Computed values

* Ta4Ti3 in P6/mmm: hybrid DFT (HSE06) density of states within about 0.2 eV of the Fermi energy 0.962 states/eV per atom
* Sc2IrCoGa4 in Amm2, -2% biaxial strain in the (001) plane: BLYP density of states within about 0.2 eV of the Fermi energy 0.736 states/eV per atom
* AlCuV in P4/nmm, #129, -1.5% biaxial strain in the (100) plane, other dimensions held: BEEF-vdW density of states within about 0.2 eV of the Fermi energy 0.553 states/eV per atom, E_strained − E_unstrained 6.244 meV atom⁻¹, mean in-plane normal stress in the tension-positive convention -4.795 GPa
* Fe2In3 in P-3m1, -1% biaxial strain in the (0001) plane: AM05 density of states within about 0.2 eV of the Fermi energy 0.596 states/eV per atom, spin polarization near the Fermi level -50.75 %, largest local spin magnetic moment μ_spin 2.176 μ_B
* Nb8Al in C2/m: DFT (r2SCAN) density of states within about 0.2 eV of the Fermi energy 1.000 states/eV per atom
* FePdSb in P4/nmm, #129: revTPSS density of states within about 0.2 eV of the Fermi energy 0.706 states/eV per atom, spin polarization near the Fermi level -35.92 %, largest local spin magnetic moment μ_spin 2.686 μ_B
* Al₄CoNiRh₂ in P4mm, #99: DFT (PBEsol) density of states within about 0.2 eV of the Fermi energy 0.428 states/eV per atom, spin polarization near the Fermi level 9.78 %, largest local spin magnetic moment μ_spin 0.333 μ_B
* Bi₂GaHf₄Zr₂ in Amm2, #38: DFT-LDA density of states within about 0.2 eV of the Fermi energy 0.359 states/eV per atom
* Sn3CdS4 in Pm-3m, -0.8% biaxial strain in the (001) plane: optB88-vdW density of states within about 0.2 eV of the Fermi energy 0.148 states/eV per atom
* SeTe₃W₂ in Pm, #6: DFT-LDA density of states within about 0.2 eV of the Fermi energy 0.222 states/eV per atom
* BiGaIn₆ in P4/mmm, #123, +3% biaxial strain in the (100) plane: optPBE-vdW density of states within about 0.2 eV of the Fermi energy 0.453 states/eV per atom
* MAX-phase AlNTi₂, +1.5% biaxial strain in the (11-20) plane, other dimensions held: BLYP density of states within about 0.2 eV of the Fermi energy 0.490 states/eV per atom